r²SCAN+rVV10 gives the reaction C6H15O3Si* + H2 → Si(nPr)(OMe)3 + H* at a full inhibitor layer of trimethoxy(propyl)silane (bound by Si(nPr)(OMe)3 → SiC6H15O3* + ½ H2; 1.9 per nm²) on bare ruthenium(0001) (surface cell area 1.57 nm²) (remark: this method missed its lab check on layers' densities and losses; a barrierless path may exist; a higher saddle may lie on the way; the reference surface relaxed to a lower form) a TS energy relative to separated reactants of -0.39 eV and a greatest barrier out of a local minimum on the reaction path of 0.66 eV. ωB97M-V//r²SCAN+rVV10 predicts that the reaction O-H* + Hf(NEtMe)4 → O-Hf(NEtMe)3* + HNEtMe (Hf(NEtMe)4 = tetrakis(ethylmethylamido)hafnium) at a full inhibitor layer of bis(dimethylamino)dimethylsilane (bound by SiMe2(NMe2)2 + H* → SiC4H12N* + C2H7N; 2.1 per nm²) on amorphous SiO2 film surface with an areal OH density of 4.1/nm² (surface cell area 1.45 nm²) (remark: not checked against measurements; from a constrained structure, not a true saddle; one patch of a glass that a learned potential made; the slab has a lower form) has a TS energy relative to separated reactants of -0.20 eV and an activation energy Ea referenced to the adsorbed state of 0.69 eV. r²SCAN+rVV10 predicts that the reaction [CH3O3S]* + Hf(NMe2)4 → NMe2* + [CH3O3S]Hf(NMe2)3 (Hf(NMe2)4 = tetrakis(dimethylamido)hafnium) at a full inhibitor layer of methanesulfonic acid (bound by MeSO3H + NH2* → CH3SO3* + NH3; 3.4 per nm²), less one molecule per cell, on amorphous Si3N4 with 4.3 NH2 and 4.3 NH per nm² (1.16 nm² cell) (remark: not checked against measurements; an unconfirmed saddle; its edge-sharing tetrahedra may be unusually reactive; one patch of a glass that a learned potential made; the slab has a lower form) has a TS energy relative to separated reactants of 0.67 eV and an activation energy Ea referenced to the adsorbed state of 1.69 eV. r²SCAN+rVV10 predicts that the reaction O-H* + HfCl4 → O-HfCl3* + HCl at a full inhibitor layer of ethanol (bound by EtOH + OH* → C2H5O* + H2O; 5.9 per nm²), less one molecule per cell, on amorphous HfO2 film surface with an areal OH density of 6.7/nm² (surface cell area 1.19 nm²) (remark: not checked against measurements; one patch of a glass that a learned potential made) has a TS energy relative to separated reactants of 0.42 eV, an activation energy Ea referenced to the adsorbed state of 1.00 eV, an ETS(inhibited) − ETS(uninhibited), each at its best site of 2.06 eV, a reaction energy from the separated reactants to the adsorbed products of 0.41 eV and a reaction energy including product desorption, relative to the separated reactants of 0.57 eV. ωB97M-V//r²SCAN+rVV10 gives the reaction [C2H5S]* + MoO2Cl2 → Cl* + [C2H5S]MoO2Cl at a full inhibitor layer of ethanethiol (bound by EtSH + OH* → C2H5S* + H2O; 4.5 per nm²), less one molecule per cell, on amorphous Al2O3 film surface with an areal OH density of 7.2/nm² (surface cell area 1.11 nm²) (remark: not checked against measurements; one patch of a glass that a learned potential made; the slab has a lower form) a TS energy relative to separated reactants of -0.53 eV, an activation energy Ea referenced to the adsorbed state of 0.63 eV, a reaction energy from the separated reactants to the adsorbed products of -1.13 eV and a reaction energy including product desorption, relative to the separated reactants of -0.26 eV. optB88-vdW//r²SCAN+rVV10 gives the reaction Hf(OtBu)4 → Hf(OtBu)3* + OtBu* (Hf(OtBu)4 = tetrakis(tert-butoxo)hafnium) at a full inhibitor layer of butylphosphonic acid (bound by BuPO3H2 → PC4H10O3* + ½ H2; 5.4 per nm²), less one molecule per cell, on bare tungsten(110) (surface cell area 1.48 nm²) (remark: not checked against measurements; a surface atom is drawn up, over an unknown barrier; from a constrained structure, not a true saddle; the inhibitors move aside, over an unknown barrier; the reference layer relaxed to a lower form) a TS energy relative to separated reactants of 9.37 eV, an activation energy Ea referenced to the adsorbed state of 10.51 eV and an ETS(inhibited) − ETS(uninhibited), each at its best site of 11.79 eV. r²SCAN+rVV10 predicts that the reaction RuCp2 → C10H9Ru* + H* (by C-H scission; RuCp2 = bis(cyclopentadienyl)ruthenium) at a full inhibitor layer of butanethiol (bound by BuSH → C4H9S* + ½ H2; 6.1 per nm²), less one molecule per cell, on bare copper(111) (surface cell area 1.48 nm²) (remark: not checked against measurements) has a TS energy relative to separated reactants of 1.76 eV, an activation energy Ea referenced to the adsorbed state of 2.26 eV, an ETS(inhibited) − ETS(uninhibited), each at its best site of 1.53 eV and a reaction energy from the separated reactants to the adsorbed products of 1.19 eV.